Computed values

compound	case	method	remark	enthalpy of reaction at 298 K [eV]
reaction Ni(iPr-amd)2(g) + 1/3 Si3H8(g) → NiSi(s) + 2 CH3CH(CH3)NCHCH3(g) + 4/3 CH3CCH(g) + 2 HCN(g) + 11/3 H2(g)	iPr-amd: N,N'-diisopropylacetamidinate	ωB97M-V with measured sublimation enthalpies and rev-vdW-DF2's formation energy of the solid	this method missed its lab check	4.54
reaction Mo((CH3)3CN)2(N(CH3)2)2(g) + 4 SiH3Cl(g) → MoSi2(s) + (CH3)3CNH2(g) + CH3C(CH2)CH3(g) + 2 CH3NCH2(g) + 2 SiCl2(g) + 13/2 H2(g) + 1/2 N2(g)	-	ωB97M(2) with measured sublimation enthalpies and rev-vdW-DF2's formation energy of the solid	the same calculation in ωB97M-V missed its lab check	2.55
reaction Ru(Me-amd)2(CO)2(g) + 17/3 O3(g) → Ru(s) + 6 CO2(g) + 4 HCN(g) + 7 H2O(g)	Me-amd: N,N'-dimethylacetamidinate	ωB97M(2) with measured sublimation enthalpies	the same calculation in ωB97M-V missed its lab check	-43.12
deposition of solid W from WCl5 vapor and 5/6 equiv of gaseous B2H6 with 5/3 BCl3 and 5/2 H2 as gaseous byproducts	-	ωB97M(2) with measured sublimation enthalpies	the same calculation in ωB97M-V missed its lab check	-2.11
reaction Ir(C2H4)2Cp(g) + 9/8 NH3(g) → Ir(s) + 7/8 CpH(g) + 7/4 C2H4(g) + 9/8 HCN(g) + 3/2 H2(g)	-	ωB97M-V with measured sublimation enthalpies	this method missed its lab check	1.98
the reaction Mo(PhEt)2(g) + 8 HCOOH(g) → Mo(s) + PhEt(g) + 16 CO(g) + 13 H2(g)	PhEt: ethylbenzene	ωB97M-V with measured sublimation enthalpies	this method missed its lab check	11.61
the reaction Ti(C6H6)2(g) + 2 SiH4(g) → TiSi2(s) + C6H6(g) + 3 C2H2(g) + 4 H2(g)	-	ωB97M-V with measured sublimation enthalpies and rev-vdW-DF2's formation energy of the solid	this method missed its lab check	3.70
gas–solid reaction TiI4(g) + SiCl4(g) + 4 H2(g) -> TiSi(s) + 4 HCl(g) + 4 HI(g)	-	ωB97M-V with measured sublimation enthalpies and rev-vdW-DF2's formation energy of the solid	this method missed its lab check	4.54